Simulation summary

O_i near the a-Al2O3/a-InGa3Zn2O8 interface, 5.8 Å deep into amorphous InGa3Zn2O8 (interface 1), Q = +2 bonded to 1 O, Q = -2 bonded to 1 Ga + 2 In + 1 Zn; HISS (remark: one site in one model; shallow levels aren't counted; the defect moves or rebonds away from this site; its depth differs with its charge); stable charge with the Fermi level at the VBM of amorphous InGa3Zn2O8 2 e; stable charge with the Fermi level at the CBM of amorphous InGa3Zn2O8 -2 e